First-principles data

NbSi (space group Cmcm, orthorhombic) by GGA-PBEsol → transverse speed of sound in a polycrystal 3.941 km/s, elastic Debye temperature 528.6 K
ordered Mg0.5Cd0.25Zn0.25S (space group Cm, monoclinic) by GGA-PBEsol → transverse speed of sound in a polycrystal 2.457 km/s, elastic Debye temperature 292.8 K
BeCd3Te2Se2 (space group Cmm2) by Hartree-Fock+SOC → transverse speed of sound in a polycrystal 2.071 km/s, elastic Debye temperature 219.4 K
Ti2V3CN4 (space group P-6m2) by GGA-PBEsol → transverse speed of sound in a polycrystal 5.302 km/s, elastic Debye temperature 845.7 K
Ba4In2AlGaO10 (space group Imm2) by GGA-PBEsol → transverse speed of sound in a polycrystal 2.934 km/s, elastic Debye temperature 392.6 K
ordered In0.4Al0.6P0.6As0.4 (space group R3m, rhombohedral) by GGA-PBEsol → transverse speed of sound in a polycrystal 3.047 km/s, elastic Debye temperature 354.0 K
Sr2PdPtAg2Ge4 (space group C222, orthorhombic) by MACE-MPA-0 (machine-learned potential) → transverse speed of sound in a polycrystal 1.797 km/s, elastic Debye temperature 217.1 K
MnW2Co3Pt3Ni3 (space group P-1, triclinic) by MACE-MPA-0 (machine-learned potential) → transverse speed of sound in a polycrystal 2.850 km/s, elastic Debye temperature 401.4 K
ordered In0.25Ga0.25Al0.5N (space group Amm2, orthorhombic) by GGA-PBEsol → transverse speed of sound in a polycrystal 4.199 km/s, elastic Debye temperature 610.9 K
W2Mo2Si5Ge3 (space group I4mm) by PET-OMat-S (machine-learned potential) → transverse speed of sound in a polycrystal 4.016 km/s, elastic Debye temperature 544.1 K
Sc4Au4SnGe3 (space group P-43m) by PET-OMat-S (machine-learned potential) → transverse speed of sound in a polycrystal 2.061 km/s, elastic Debye temperature 248.1 K
RhPtAl2 (space group P4/mmm, tetragonal) by GGA-PBEsol → transverse speed of sound in a polycrystal 2.868 km/s, elastic Debye temperature 399.4 K